First-principles data

r²SCAN+rVV10 predicts that Na2PdF4 (P21/c) has a net moment of 0.00 μB/atom.
B3LYP-D3(BJ) saddle energies with OrbMol vibrations in transition-state theory gives BCl3 at a temperature of 120 °C a log10 of the selectivity for oxide of -4.71.
r²SCAN+rVV10 predicts that NbAs2 (C2/m) has a density of 7.45 g/cm³, an energy above competing phases of -90 meV/atom, a cohesive energy of 4.93 eV/atom and a states at Fermi level of 0.07 per eV per atom. When it is measured, the density is 7.41 g/cm³ (monoclinic).
DFT-r2SCAN gives LuNi2Ge2 (I4/mmm) a volume of 15.4 Å³/atom.
r²SCAN+rVV10 gives lead monobromide (I4/mmm) a density of 6.75 g/cm³, an energy above competing phases of 283 meV/atom, a cohesive energy of 2.78 eV/atom and a states at Fermi level of 0.22 per eV per atom.
r²SCAN+D4 predicts that 3R-moly disulfide (R3m) has a net moment of 0.00 μB/atom.
r²SCAN+rVV10 predicts that CrB-type LaGa (remark: the magnetic order is undecided) has a net moment of 0.06 μB/atom.
DFT-r2SCAN gives YScAl2O6 (Pmc21) an energy of formation of -3.58 eV/atom.
VASP (PBEsol) gives Ga-doped Ge with a doping level of 10^20.64 cm⁻³ and a growth temperature of 900 °C a log10 of the holes per cm³ of 20.64 and a log10 of the solubility per cm³ of 20.96.
r²SCAN+rVV10 gives Sr2ThC6 (C2/c) a volume of 17.8 Å³/atom.
HSE06, with the vacuum from r²SCAN+rVV10 gives the (021) facet of PbCu2O2 (C2/c) an ionisation energy by HSE06 of 4.88 eV and an electron affinity by HSE06 at the most stable face of 3.40 eV.
DFT-r2SCAN gives K2BeO2 (P21/c) a shear modulus of 14 GPa and a Young's modulus of 37 GPa.
DFT-r2SCAN predicts that BaPd5 (P6/mmm) has an energy of formation of -0.36 eV/atom.
DFT-HSE06 predicts that C (Fd-3m) has a calculated band gap of 5.30 eV. When it is measured, the band gap is 5.4 eV (diamond, 298 K).
DFT-r2SCAN predicts that LiBa2CaH7 (P1) has a net moment of 0.00 μB/atom.
VASP (PBEsol with hybrid band edges) gives Be-doped BP (10^17 cm⁻³) grown at 1100 °C with an anion share of 0.5 a log10 of the holes per cm³ of 16.93.